First-principles data

* Ru in P6_3/mmc, no. 194, Al_Ru + B_i defect complex, separated by 4.51 Å, 1 host atom adjacent to both, 6 Ru around B, 96-site supercell: r²SCAN (remark: not checked against measurements; the interaction reaches far, so further shells and periodic images may matter) binding energy (positive for attraction) 0.093 eV
* amorphous 1:2:1 indium-gallium-zinc oxide, O atom (bonded to 1 In, 1 Ga and 1 Zn; 2.84 Å from the defect) at an O vacancy holding one H (charge -1; as H on metal; the missing O was bonded to 1 In, 1 Ga and 1 Zn; nearest metals Zn at 1.7 Å, Ga at 1.9 Å, In at 2.6 Å, Ga at 3.0 Å and Ga at 3.4 Å): r²SCAN (remark: not checked against measurements; a learned potential made the glass; it may ionize in a larger cell; metals trap two of the electrons, and in HSE06 such forms are almost never as stable as charge +1; without the cell's charged background, about 0.2 eV higher per unit of positive charge; with the core hole its sign may differ) initial-state chemical shift of the O 1s binding energy from its mean in the defect-free film -0.09 eV, ΔEB(O 1s, initial state) with respect to the same site in the defect-free cell -0.33 eV
* gaseous SiH3(CH2SiMe3), name: (trimethylsilylmethyl)silane: binary-encounter-Bethe (BEB) theory on G0W0 levels//ωB97X-D3(BJ) (remark: this method missed its lab check) maximum total EI cross section 20.7 Å²
* amorphous In-Zn oxide (In:Zn = 5:1), O atom (neighbours In at 2.12 Å (which has 5 O), In at 2.12 Å (6 O), In at 2.18 Å (6 O), Zn at 2.32 Å (5 O)), defect-free, quenched sample 7, 1 eV broadening, energy scale calibrated to ZnO's measured peak: r2SCAN with half a core hole (remark: not checked against measurements; a learned potential made the glass) X-ray absorption cross-section σ at O K-edge peak 1 of 4 1.13 Mb, O K-edge XANES peak height (absolute cross section, 2nd of 4 peaks) 0.76 Mb, O K-edge NEXAFS cross section at the 3rd of 4 maxima 0.71 Mb, peak absorption cross section σ_peak at the oxygen K edge (4th peak out of 4) 0.46 Mb